Calculated properties

Crystal	Theory	Remark	Valence band step from the substrate to the film [eV]	Conduction band step from the substrate to the film [eV]
rhombohedral NaErS2(0001)/orthorhombic SrZnO2(001)	r²SCAN+rVV10 with HSE06 band edges	4f levels left out	2.35	1.63
rhombohedral KPrS2(10-11)/cubic Si(110), coincidence cell 3	r²SCAN+rVV10 with HSE06 band edges	4f levels left out	-1.95	0.00707
cubic LaN(100)/anosovite-type Ta3N5(110)	r²SCAN+rVV10 with HSE06 band edges	-	0.276	-1.32
orthorhombic Sc2Te3(001)/rhombohedral double perovskite Ba2BiSbO6(11-20)	r²SCAN+rVV10 with HSE06 band edges	-	1.07	-1.30
I-42d CuBSe2(101) on R3c BiAlO3(11-20)	r²SCAN+rVV10 with HSE06 band edges	-	3.06	1.72
monoclinic V2O5(001)/hexagonal CdSe(10-10)	r²SCAN+rVV10 with HSE06 band edges	-	-2.31	-0.933
orthorhombic perovskite KNbO3(010)/cubic BaSnO3(110), coincidence cell 2	r²SCAN+rVV10 with HSE06 band edges	-	0.108	0.814
hexagonal K3Sb(10-11)/hexagonal Al5C3N(0001), coincidence cell 2	r²SCAN+rVV10 with HSE06 band edges	-	1.26	-0.168
I4/mmm Ba2SnO4(001) on Fm-3m NaBr(100)	r²SCAN+rVV10 with HSE06 band edges	-	-0.0116	-0.927
hexagonal AlN(10-10)/tetragonal LaCuOSe(101)	r²SCAN+rVV10 with HSE06 band edges	-	-2.08	0.942
α-BaCu2Se2(101)/cubic Ge(111)	r²SCAN+rVV10 with HSE06 band edges	-	-0.902	0.117
Fm-3m Xe(111) on C2/c BiVO4(010)	r²SCAN+rVV10 with HSE06 band edges	-	-0.304	3.53
Fm-3m MgO(100) on F-43m CdTe(110), fit 2	r²SCAN+rVV10 with HSE06 band edges	-	-1.13	4.28
trigonal GaPO4(0001)/trigonal CaMg2Bi2(10-11), coincidence cell 2	r²SCAN+rVV10 with HSE06 band edges	-	-5.62	0.525
R-3m NaRhO2(0001) on P3221 SiO2(10-10)	r²SCAN+rVV10 with HSE06 band edges	-	3.89	-0.731
monoclinic Bi2O3(010)/grossite CaAl4O7(110)	r²SCAN+rVV10 with HSE06 band edges	-	1.81	-1.01
R-3 CaSnO3(01-12) on Amm2 KNbO3(100), fit 2	r²SCAN+rVV10 with HSE06 band edges	-	-0.458	1.05
rhombohedral RbDyS2(10-14)/cubic BaSnO3(110)	r²SCAN+rVV10 with HSE06 band edges	4f levels left out	2.29	2.85
polar orthorhombic ZrO2(110)/monoclinic ScNbO4(110)	r²SCAN+rVV10 with HSE06 band edges	-	0.105	0.470
monoclinic NdS2(100)/cubic InP(100)	r²SCAN+rVV10 with HSE06 band edges	4f levels left out	-0.771	-1.14
tetragonal BaCu2O2(100)/orthorhombic Ag2SO4(001), coincidence cell 2	r²SCAN+rVV10 with HSE06 band edges	-	0.770	0.192
half-Heusler LiAlGe(110)/tetragonal MgF2(110)	r²SCAN+rVV10 with HSE06 band edges	-	7.34	-1.97
TiO2(100) (P42/mnm)/tetragonal MgF2(100), coincidence cell 2	r²SCAN+rVV10 with HSE06 band edges	-	2.84	-3.42
cubic Na2Se(111)/rhombohedral SbI3(0001)	r²SCAN+rVV10 with HSE06 band edges	-	1.18	1.94
Pnma SnS(100) on F-43m GaAs(111)A, fit 3	r²SCAN+rVV10 with HSE06 band edges	-	-0.215	-0.292
tetragonal ZnP2(001)/cubic Rb2SnCl6(100)	r²SCAN+rVV10 with HSE06 band edges	-	2.63	0.978
monoclinic Ba2ZnO3(001)/cubic ZnS(110)	r²SCAN+rVV10 with HSE06 band edges	-	-0.640	0.425
Pnma LaRhO3(001) on Pm-3m BaSnO3(110)	r²SCAN+rVV10 with HSE06 band edges	-	1.85	1.41
rhombohedral Sb2Te3(0001)/cubic GaP(111)B, coincidence cell 2	r²SCAN+rVV10 with HSE06 band edges	-	0.883	-1.12
I-42d CuAlSe2(101) on P42/mnm GeO2(110)	r²SCAN+rVV10 with HSE06 band edges	-	3.33	1.89
rhombohedral ZnPdF6(01-12)/rhombohedral IrF3(01-12)	r²SCAN+rVV10 with HSE06 band edges	-	-2.29	-1.62
rhombohedral KNdTe2(0001)/monoclinic ScTaO4(010)	r²SCAN+rVV10 with HSE06 band edges	4f levels left out	5.18	0.973